First-principles data

compound  system  method  remark  result
amorphous InGaO_x (In/Ga = 2/1)  O atom (bonded to 2 In and 1 Ga at 1.81 to 2.17 Å), melt-quench model no. 5, without defects  HSE06 on r2SCAN geometries  such values missed their lab check; a learned potential made the glass  ¹⁷O C_Q 3.28 MHz
amorphous In-Ga-Zn oxide (In:Ga:Zn = 5:1:3)  O atom (bonded to 4 In and 1 Zn at 2.17 to 2.51 Å), defect-free, quenched sample 5  DFT-r2SCAN  such values missed their lab check; a learned potential made the glass; the sign means little, as η is near 1  ¹⁷O C_Q -1.57 MHz; asymmetry η_Q of the quadrupole coupling tensor 0.99
amorphous InZnO_x (In/Zn = 1/3)  O atom (bonded to 3 Zn; 3.50 Å from the defect) at an O vacancy with one H 3.7 Å away (charge -1; as H on metal; the missing O was bonded to 4 Zn; the metals nearest to the vacant site are Zn at 1.3 Å, Zn at 1.7 Å, Zn at 1.7 Å, Zn at 2.8 Å and In at 3.3 Å)  HSE06 on r2SCAN geometries  such values missed their lab check; a learned potential made the glass; it may ionize in a larger cell; metals trap two of the electrons, and in HSE06 such forms are almost never as stable as charge +1; includes a lasting rearrangement of the glass  ¹⁷O C_Q 4.57 MHz
amorphous InZnO_x (In/Zn = 1/1)  O atom (bonded to 3 In; to 3 In and 1 Zn without the defect; 2.62 Å from the defect) at an O vacancy holding one H (charge +1; as H on metal; the missing O was bonded to 1 In and 2 Zn; nearest metals Zn at 1.8 Å, Zn at 1.9 Å, In at 2.4 Å, In at 3.4 Å and Zn at 3.5 Å)  HSE06 on r2SCAN geometries  such values missed their lab check; a learned potential made the glass  ¹⁷O C_Q 6.21 MHz
In-Ga-Zn oxide (amorphous, 1:4:1 metal atomic ratio)  O atom (bonded to 4 Ga; 3.67 Å from the defect) at interstitial H (charge -1; as a hydroxyl; nearest metals Zn at 2.3 Å, Ga at 2.3 Å, In at 2.5 Å, Ga at 2.8 Å and Ga at 3.0 Å)  DFT-r2SCAN  such values missed their lab check; a learned potential made the glass; metals trap two of the electrons, and in HSE06 such forms are almost never as stable as charge +1  ¹⁷O C_Q 2.03 MHz; asymmetry η_Q of the quadrupole coupling tensor 0.61
amorphous In-Ga-Zn oxide (In:Ga:Zn = 2:3:1)  O atom (bonded to 2 In and 1 Ga at 1.82 to 2.21 Å), defect-free, quenched sample 6  DFT-r2SCAN  such values missed their lab check; a learned potential made the glass  ¹⁷O C_Q 5.30 MHz; asymmetry η_Q of the quadrupole coupling tensor 0.30
amorphous InGaO_x (In/Ga = 1/5)  O atom (bonded to 3 Ga; 2.59 Å from the defect) at interstitial H (charge -1; as H on metal; nearest metals Ga at 1.9 Å, In at 1.9 Å, Ga at 3.0 Å, Ga at 3.2 Å and Ga at 3.5 Å)  DFT-r2SCAN  such values missed their lab check; a learned potential made the glass; usually not the lowest form at this charge  ¹⁷O C_Q 5.61 MHz; asymmetry η_Q of the quadrupole coupling tensor 0.12
amorphous InGaO_x (In/Ga = 1/2)  O atom (bonded to 1 In and 3 Ga; to 2 In and 2 Ga without the defect; 3.79 Å from the defect) at an O vacancy (charge +2; the missing O was bonded to 2 In and 1 Ga; nearest metals In at 1.6 Å, Ga at 2.6 Å, In at 2.6 Å, Ga at 3.1 Å and Ga at 3.6 Å)  LAK on r2SCAN geometries  such values missed their lab check; a learned potential made the glass; includes a lasting rearrangement of the glass  ¹⁷O C_Q -3.05 MHz
In-Ga-Zn oxide (amorphous, 3:2:1 metal atomic ratio)  O atom (bonded to 2 In and 1 Zn; 2.55 Å from the defect) at an O vacancy (charge 0; the missing O was bonded to 1 Ga and 3 Zn; nearest metals Zn at 1.6 Å, Ga at 1.7 Å, Zn at 2.3 Å, Zn at 2.5 Å and In at 3.2 Å)  HSE06 on r2SCAN geometries  such values missed their lab check; a learned potential made the glass  ¹⁷O C_Q 5.64 MHz
amorphous In-Zn oxide (In:Zn = 2:1)  O atom (bonded to 4 In at 2.07 to 2.33 Å), defect-free, quenched sample 6  DFT-r2SCAN  such values missed their lab check; a learned potential made the glass  ¹⁷O C_Q -2.65 MHz; asymmetry η_Q of the quadrupole coupling tensor 0.59
In-Ga-Zn oxide (amorphous, 10:1:1 metal atomic ratio)  O atom (bonded to 3 In; 2.88 Å from the defect) at interstitial H (charge -1; as H on metal; nearest metals In at 1.9 Å, In at 2.1 Å, Ga at 2.3 Å, Ga at 2.6 Å and In at 2.8 Å)  HSE06 on r2SCAN geometries  such values missed their lab check; a learned potential made the glass; usually not the lowest form at this charge  ¹⁷O C_Q 5.04 MHz
In-Ga-Zn oxide (amorphous, 1:1:2 metal atomic ratio)  O atom (bonded to 1 In, 1 Ga and 2 Zn at 1.86 to 2.32 Å), melt-quench model no. 7, without defects  DFT-r2SCAN  such values missed their lab check; a learned potential made the glass  ¹⁷O C_Q -2.14 MHz; asymmetry η_Q of the quadrupole coupling tensor 0.89